Computed values

PBE run on Mn3CoSi4 (R3), -3% uniaxial strain along [0001] finished: lattice constant a = 6.407 Å, lattice constant c = 7.521 Å, density = 6.262 g/cm³, mean distance to the nearest neighbour = 2.274 Å, shortest distance from Co to its first shell of neighbours = 2.218 Å, longest distance from Co to its first shell of neighbours = 2.766 Å
r²SCAN+rVV10 run on Bi3 Ge1 Sb1 Te7 (P3m1), +1.2% biaxial strain in the (0001) plane finished: lattice constant a = 4.391 Å, lattice constant c = 24.06 Å, density = 7.087 g/cm³, mean distance to the nearest neighbour = 3.062 Å, shortest distance from Te to its first shell of neighbours = 3.013 Å, longest distance from Te to its first shell of neighbours = 3.271 Å
PBEsol run on Al4 Ni3 Pt1 (Cmmm) finished: lattice constant a = 5.824 Å, lattice constant b = 11.57 Å, lattice constant c = 2.945 Å, density = 8.019 g/cm³, mean distance to the nearest neighbour = 2.504 Å
r2SCAN run on Ga1 In1 S2, free-standing 2D crystal finished: lattice constant a = 3.727 Å, mean distance to the nearest neighbour = 2.435 Å, height between the outermost atoms = 4.897 Å
PBE run on Cr1 N1 Nb1 (P4/nmm) finished: lattice constant a = 3.021 Å, lattice constant c = 7.374 Å, density = 7.843 g/cm³, mean distance to the nearest neighbour = 2.073 Å [experimental value: a = 3.037, c = 7.391 Å (Z-phase)]
PBEsol run on In1 Li2 Sb1 (P4/mmm), +1.6% biaxial strain in the (001) plane finished: lattice constant a = 3.417 Å
PBE+U run on LiFeNO4 (P212121) finished: lattice constant a = 4.559 Å, lattice constant b = 5.938 Å, lattice constant c = 9.995 Å
PBE run on GaAlP2 (P3m1), +0.75% uniaxial strain along [11-20] finished: lattice constant a = 3.884 Å, lattice constant c = 12.76 Å, density = 3.145 g/cm³, mean distance to the nearest neighbour = 2.381 Å, shortest distance from Al to its first shell of neighbours = 2.379 Å, longest distance from Al to its first shell of neighbours = 2.391 Å